Calculated properties

compound	symmetry	case	theory	remark	isotropic ²⁵Mg hyperfine coupling a [MHz]	axial ²⁵Mg hyperfine coupling b (A∥ = a + 2b) [MHz]
MgO	Fm3̄m	point defect Cu(Mg), charge 0, spin 1/2, about D4h symmetry, nucleus: Mg with 6 O at 2.09 to 2.17 Å, 4.2 Å from the atom with the most spin, mean of 2 alike	PBEsol on HSE06 geometries	the isotropic part lacks core polarization	-1.85	-0.32
2H-AlN	-	Ge(Al)-Mg(Al) pair, charge -1, spin 1/2, about C1 symmetry, nucleus: Mg with 4 N at 2.02 to 2.06 Å, part of the defect, 3.24 Å from the atom with the most spin	r2SCAN on HSE06 geometries	this charge is never the stable one; the isotropic part lacks core polarization	-0.01	-0.06
alpha-Al₂O₃	R3̄c	F(O)-Mg(Al) pair, charge -1, spin 1/2, about C1 symmetry, nucleus: Mg with 1 F at 1.94 Å and 5 O at 1.95 to 2.16 Å, part of the defect, 3.49 Å from the atom with the most spin	r2SCAN on HSE06 geometries	this charge is never the stable one; the isotropic part lacks core polarization	-10.1	-0.81
ordered Hf₀.₅Zr₀.₅O₂	Pc	La(Hf)-Mg(Hf) pair, polar orthorhombic phase, Hf and Zr in alternate (001) planes, charge 0, spin 1/2, about C1 symmetry, nucleus: Mg with 6 O at 2.00 to 2.27 Å, part of the defect, 3.09 Å from the atom with the most spin	PBEsol on HSE06 geometries	a lower, rearranged state exists; the isotropic part lacks core polarization	0.18	-0.11